{"formula": "RuAl(110) (clean surface)", "case": "Ru atom (in O3Ru; bonded to 3 O, and to 2 Ru of the surface) of reacted RuO4 (split into O2Ru (on Al and Ru) and 2 × O (on Al and Ru)), surface concentration Γ = 1.00 nm⁻²", "xc": "RPBE ΔSCF on r2SCAN+rVV10 geometries", "remark": "its lab check passed, but had no case like this; other products may be lower; less sure for a transition metal in a compound", "core-level Ru 3d5/2 binding-energy shift (relative to the substrate's own line) [eV]": 2.09}